Simulation summary

Ni(Me-amd) adsorbed on Si-terminated NiSi2(111) precovered with 15.6 Ni per nm² (1.15 nm² cell, Me-amd: N,N'-dimethylacetamidinate) was studied in optB88-vdW//rev-vdW-DF2 (remark: the same calculation in rev-vdW-DF2 missed its lab check on clean surfaces), where its formation energy referenced to solid Ni and gas-phase CH$_4$, NH$_3$ and H$_2$ equals 3.32 eV and its change in E$_{ads}$ with respect to the pristine surface (positive = less strongly bound) equals 1.08 eV.
The reaction N2H4(g) + C2H5* → N2H3* + C2H6(g) (exchange with a surface group; the molecule's H atom bonds to the surface group's C atom, and the rest of the molecule stays on the surface) at a surface Al atom on AlN(0001) otherwise covered with H (H on three top atoms in four, a neighbouring Al bears H, 1.00 nm² cell) was studied in rev-vdW-DF2//r2SCAN+rVV10 (remark: not checked against measurements; the surface rearranged as it relaxed), where its activation energy E$_a$ measured from the adsorbed state equals 1.46 eV, its energy of the activated complex with the isolated reactants taken as zero equals -0.92 eV and its reverse barrier from the adsorbed products equals 2.03 eV.
Within GGA-PBEsol, Ir$_{65}$Ta$_{35}$ (amorphous) (prepared by the melt-quenching technique) (remark: a learned potential made the glass) is found to have a gravimetric density of 19.8 g/cm3.
Within HSE06-D3//r2SCAN+rVV10, acetic acid adsorbed on fluorinated anatase TiO2(001), with 4.7 terminal F per nm² (molecular adsorbate, areal density 0.78 nm⁻²) (remark: not checked against measurements; the real surface's reconstruction is left out) is found to have an adsorption energy (negative if bound) of -1.21 eV.
Within HSE06 on r2SCAN+rVV10 geometries, a slab model of the antipolar orthorhombic Pbca ZrO$_2$ (100) surface (free-standing, 7 cation layers) (indices based on a 10.1 × 5.3 × 5.1 Å unit cell, bare surfaces) (remark: not checked against measurements) is found to have a size of the vacuum-level shift from one face to the other of 0.16 eV.
an isolated F adatom on single-layer hexagonal BN was studied in rev-vdW-DF2 (remark: the same calculation in r2SCAN+rVV10 missed its lab check on barriers), where its adatom migration barrier for hopping in the most favorable direction equals 0.677 eV.
an unsupported (001) nanosheet comprising 6 cationic layers of orthorhombic Pca21-Hf$_{0.5}$Zr$_{0.5}$O$_2$ (polar axis c, Hf and Zr in alternate planes, 1×2 cell, with 2 × (OH⁻ added on the positive face and H⁺ added on the negative face), doped with 1 Ce for Hf per 53 Å² cell, dopants in the outermost cation layer at the polarization's positive face) was studied in PBEsol on r2SCAN+rVV10 geometries (remark: the same calculation in r2SCAN+rVV10 missed its lab check), where its segregation energy of Ce from the film's middle, negative if favorable equals -0.684 eV per Ce.
The ligand transfer F* + SiI4 → I* + SiFI3, which hands I to a top Zn atom (originally bonded to 4 F and 1 O) on fluorinated wurtzite ZnO (10$\bar{1}$0) surface with an F coverage of 11.9 nm⁻² (lateral cell area of 1.34 nm²) was studied in transition-state theory on HSE06-D3(BJ)//r2SCAN+rVV10 (remark: r2SCAN+rVV10 missed its lab check on barriers; the surface is metastable, as it has a lower form), where its log10 of the gas-surface reaction rate per open site in s⁻¹ at 1 Torr and 250 °C, gas phase as the initial state equals 4.3, its log10 of the gas-surface reaction rate per open site in s⁻¹ at 1 Torr and 350 °C, gas phase as the initial state equals 3.6, its log10 of the kinetic constant in s⁻¹ for the adsorbed molecule passing over the barrier at 150 °C equals 8.7, its log10 of the kinetic constant in s⁻¹ for the adsorbed molecule passing over the barrier at 250 °C equals 9.4 and its log10 of the kinetic constant in s⁻¹ for the adsorbed molecule passing over the barrier at 350 °C equals 9.8.
Within PBE0-D3(BJ)/SMD//B3LYP-D4, the aqueous oxidation of the Si-Sb bond of SiH2(OH)-SbH2 (a cluster model of antimony-doped silicon) by H2O2 with NH3 (3 further explicit waters, etchant at 1 mol/L, its parts already together, an alternative to the lowest path found, multistep oxidation) (remark: this method missed its lab check) is found to have a Gibbs free energy barrier at 25 °C (largest rise from the reactants or any preceding minimum) of 52.3 kJ/mol.
An O atom (bonded to 3 Ga; 3.27 Å from the defect) at an O vacancy holding two H (charge +2; as one H on metal and a hydroxyl; the missing O was bonded to 2 Ga and 2 Zn; nearest metals Ga at 1.9 Å, Zn at 1.9 Å, Ga at 2.4 Å, Zn at 2.5 Å and Zn at 3.3 Å) in amorphous Ga-Zn oxide (Ga:Zn = 2:1) was studied in LAK on r2SCAN geometries (remark: such values missed their lab check; a learned potential made the glass), where its oxygen-17 quadrupolar coupling C_Q equals 4.44 MHz.
Within r²SCAN, the Mn-vacancy pair (Mn$_{Ga}$–V$_{Ga}$) in wurtzite gallium mononitride (P6$_3$mc) (ground-state configuration in each charge state) (remark: the spin is unsure; not checked against measurements) is found to have a P$_{min}$ (q = +1, E$_F$ at VBM), lowest principal value of the elastic dipole tensor P$_{ij}$ (P > 0 for expansion) of -2.4 eV, an intermediate principal value of the force dipole tensor (elastic dipole, positive for dilation of the crystal) in the +1 charge state, E$_F$ at the valence band top of 0.5 eV and a P$_{max}$(q = +1, E$_F$ = E$_{VBM}$), largest eigenvalue of the elastic dipole tensor (positive = expansion) of 5.3 eV.
adsorbed CH$_3$CH on Ir(100) was studied in r2SCAN+rVV10//rev-vdW-DF2 (remark: the same calculation in rev-vdW-DF2 missed its lab check), where its formation energy relative to CH$_4$(g) and H$_2$(g) equals 0.79 eV.
Interstitial H (charge -1; 2.1 Å into the 4H-SiC from the interface at the C face (000-1) of 4H-SiC; nearest its centre are H at 0.0 Å, C at 1.1 Å and C at 1.9 Å) in a stack of nitrided SiO2 on the polar faces of 4H-SiC was studied in PBEsol on HSE06 geometries (remark: atoms' shifts narrowly missed their lab check; one small model of the interface), where its initial-state C 1s BE shift due to the defect for the atom with the higher of 2 distinct values 2.4 Å from its center equals -0.51 eV, its initial-state shift in the 2p binding energy of one silicon atom caused by the defect centered 2.4 Å away equals -0.78 eV, its initial-state shift in the 2p binding energy of one silicon atom caused by the defect centered 2.5 Å away equals -0.76 eV, its initial-state shift in the 2p binding energy of one silicon atom caused by the defect centered 2.9 Å away equals -0.39 eV, its initial-state shift in the 1s binding energy of one nitrogen atom caused by the defect centered 2.9 Å away equals -0.28 eV and its initial-state shift in the 1s binding energy of one carbon atom caused by the defect centered 3.2 Å away equals -0.54 eV.
Within PBEsol ΔSCF on r2SCAN+rVV10 geometries, a C atom (bonded to 2 F and C, and to Ge of the surface; C-F 1.37 Å, C-C 1.50 Å, C-surface Ge 2.05 Å) of intact adsorbed hexafluorobutadiene on p(2×2) asymmetric-dimer reconstruction of clean Ge(100) (adsorbate coverage of 0.78 per nm²) (remark: its lab check passed, but had no case like this) is found to have an E$_B$(C 1s) (adsorbate-free surface E$_{vac}$ = 0, calibrated to one experimental line) of 293.04 eV.
polar Pca2₁ HfO$_2$ with cation-site fractions of 6.25% Sc and 6.25% V (zero external stress, single Hf$_{28}$Sc$_2$V$_2$O$_{64}$ SQS cell, concerted ferroelectric switching via tetragonal geometry) was studied in HSE06 on r2SCAN+rVV10 geometries (remark: the tetragonal structure is distorted), where its computed band gap (at the transition state) equals 3.5 eV.
gaseous Mo(EtCp)(CO)2 (name: dicarbonyl(ethylcyclopentadienyl)molybdenum) was studied in binary-encounter-Bethe (BEB) theory on Hartree-Fock orbitals with an ωB97M-V threshold (remark: not checked against measurements; its ionization threshold is unsure), where its 8 eV total electron ionisation (EI) cross-section equals 0.300 Å², its 10 eV total electron ionisation (EI) cross-section equals 1.30 Å² and its 12 eV total electron ionisation (EI) cross-section equals 2.76 Å².
A free-standing 0.45 nm diameter [100] nanowire of ZrN (Fm-3m) (6 atoms per repeat, as Zr3N3, 300 K, current along the wire) was studied in RPBE on rescaled r2SCAN geometries (remark: not checked against measurements; run without spin, though it may be magnetic), where its ballistic Landauer conductance equals 1.47 G₀, its ballistic conductance per unit cross-sectional area equals 0.715 ×10¹⁵ S/m², its ballistic conductance per unit area relative to bulk equals 0.694 and its electrical conductivity normalized to the bulk value for the same constant relaxation time equals 0.324.
A free-standing 0.45 nm diameter [110] nanowire of ScAl (Pm-3m) (4 atoms per repeat, as Al2Sc2) was studied in RPBE on rescaled r2SCAN geometries (remark: functionals differ widely on its moments), where its maximum magnetic moment per atomic site equals 0.00 Bohr magnetons.
Within rev-vdW-DF2, an ordered monolayer of the phosphonic acid C10H6F17O3P (R-PO(OH)2 → RPO3H* + H*, R = 1H,1H,2H,2H-perfluorodecyl, H* on a surface anion) on bare rutile SnO2(110) (3.11 molecules per nm², 2 per cell) (remark: sensitive to the slab's thickness; a proton has passed between the heads, so the equation gives their average form) is found to have a no. of gauche bonds in tails of 1 per cell, a mean molecule–substrate bond count of 1.5 per molecule and a bond length ⟨r(O_mol–Sn_surf)⟩ of 2.10 Å.
the gas-phase reaction Ir(C5Me5)(C2H4)2 → Ir(C2H4)2 + C5Me5 was studied in a collision-limit estimate on CCSD(T)//PBE0-D3(BJ) (remark: not checked against measurements), where its log10 of an upper bound on the high-pressure rate constant in s⁻¹ at 200 °C equals -21.8, its log10 of an upper bound on the high-pressure rate constant in s⁻¹ at 300 °C equals -14.5 and its log10 of an upper bound on the high-pressure rate constant in s⁻¹ at 400 °C equals -9.3.
One impact of a neutral 25 eV Kr atom on amorphous SiO$_2$ surface with a free OH density of 1.4 nm⁻² (incident along the normal, aimed at a point 0.1 Å from the highest Si atom, on a line that passes 1.28 Å from O at the top and 1.96 Å from H 0.1 Å above the top, slab at 0 K, at the moment of the greatest force on the projectile) was studied in r2SCAN molecular dynamics (remark: the total energy wasn't well conserved; one trajectory, not a mean; a learned potential made the glass), where its projectile kinetic energy E$_k$ equals 6.76 eV.
CH on the Si-terminated (10$\bar{1}$2) surface of NbSi$_2$ precovered with 3.9 Cl/nm² (simulation cell of 1.53 nm² in the surface plane) was studied in rev-vdW-DF2, where its shortest C–Si bond length between adsorbate and surface equals 1.83 Å, its shortest C–Nb bond length between adsorbate and surface equals 2.34 Å and its C-H bond length of the adsorbed species equals 1.09 Å.
the aqueous conversion of [Mn(C2H3O2)(H2O)5]²⁺ (octahedral, quintet, ligand bound by 1 carboxyl O) to [Mn(C2H4O2)(OH)(H2O)4]²⁺ (octahedral, quintet, ligand bound by 1 carboxyl O, protonated at carboxyl O) (balanced by liquid water; ligand, in any protonation state: acetate) was studied in r2SCAN-D4/SMD//B3LYP-D4 with no outer waters (remark: not checked against measurements), where its standard Gibbs energy change at 25 °C equals -10.1 kJ/mol.
Within HISS, Si on Ga's site with added H near the interface of Al2O3 on GaN(0001) (0.9 Å from the Al$_2$O$_3$/Ga-face GaN(0001) interface (interface 1), on the GaN side) (remark: one site in one model; one charge is only metastable; the passivant doesn't stay bonded at the defect; the same calculation in HSE06 missed its lab check) is found to have a (+2/+1) charge transition level above the VBM of GaN of 4.78 eV.
Within binary-encounter-Bethe (BEB) theory on G0W0 levels//ωB97X-D3(BJ), gaseous MoOFCl (name: chlorofluorooxomolybdenum) (remark: not checked against measurements) is found to have a 70 eV total electron ionisation (EI) cross-section of 10.3 Å², a 100 eV total electron ionisation (EI) cross-section of 10.4 Å², a 200 eV total electron ionisation (EI) cross-section of 8.68 Å², a 500 eV total electron ionisation (EI) cross-section of 5.34 Å² and a 1000 eV total electron ionisation (EI) cross-section of 3.30 Å².
K diffusion by exchange with a vacancy in Nb (columbium) (Im$\bar{3}$m) (substitutional on the Nb site, paired with V_Nb) was studied in r²SCAN (remark: not checked against measurements), where its 3D migration barrier equals 1.49 eV, its energy of the highest solute–vacancy exchange transition state above the lowest-energy solute–vacancy pair equals 1.49 eV and its solute–vacancy binding energy (positive = attractive) equals 1.62 eV.
A surface W atom (bonded to 10 W, and to Ti of the adsorbate; level with the adsorbate-free surface's top heavy atom; one of 2 alike) beside the adsorbed product of the step TiCl2* → TiCl* + Cl* (earlier: TiCl4 dissociates at its bond to Cl, then the fragment gives Cl to the face) on clean W(110) (adsorbate coverage of 0.88 per nm²) was studied in r2SCAN+rVV10 (remark: the product may have lower forms), where its lower end of the W–W bond-length range equals 2.68 Å, its max. W-W bond distance equals 3.21 Å and its d(W–Ti_ads) equals 2.58 Å.
Within RPBE//rev-vdW-DF2, the reaction Ta(HN(CH3)2)(N(CH3)2)2(NH)* → Ta(N(CH3)2)2(NH)* + HN(CH3)2* on N-terminated ε-TaN(10-11) (remark: this method puts whole depositions too far uphill) is found to have a ΔE$_r$ (each adsorbed species calculated separately) of -1.27 eV.
Within r2SCAN ΔSCF on r2SCAN+rVV10 geometries, a surface Ru atom (bonded to 6 Al and 4 Ru, and to Ru of the adsorbate; 0.1 Å above the adsorbate-free surface's top heavy atom; Ru-Al 2.56 to 2.66 Å, Ru-Ru 2.97 to 3.07 Å, Ru-adsorbate Ru 2.35 Å) beside intact adsorbed (benzene)(1,3-cyclohexadiene)ruthenium on pristine RuAl (110) facet (adsorbate coverage of 1.00 per nm²) (remark: its lab check passed, but had no case like this; partly dissociated, with a bond stretched by over 18%; at best metastable, as a reacted form is lower) is found to have a XPS chemical shift of Ru 3d5/2 from the substrate component of 0.42 eV, an initial-state contribution to the Ru 3d5/2 core-level shift relative to the substrate peak of 0.53 eV and a final-state (screening) contribution to the Ru 3d5/2 binding energy shift from the substrate line of -0.11 eV.
adsorbed Cl$_2$ on hydroxylated bixbyite-type In$_2$O$_3$(111), 3.4 bridging OH/nm² (molecular adsorbate, areal density 0.56 nm⁻²) was studied in HSE06-D3//r2SCAN+rVV10 (remark: not checked against measurements; partly dissociated, with a bond stretched by over 18%; a bond of the surface opens), where its adsorption energy (negative if bound) equals -0.75 eV.
Within HSE06 on r2SCAN geometries, an O atom (bonded to 4 In at 2.08 to 2.31 Å) in amorphous In-Zn-O with In:Zn = 2:1 (quenched, defect-free, sample ID 4) (remark: such values missed their lab check; a learned potential made the glass) is found to have an oxygen-17 quadrupolar coupling C_Q of -2.70 MHz.
a Si dangling bond (backed by two O and one Si) near the interface of SiO2 on Si0.75Ge0.25(110) strained to Si (1.4 Å into the amorphous SiO2 from interface 1, total charge 0, reaction: Si-F + H2O → Si-OH + HF) was studied in HISS (remark: one path at one site in one model; an end point may not be fully relaxed; not checked against measurements), where its back-reaction barrier, E$_b$,rev equals 1.05 eV.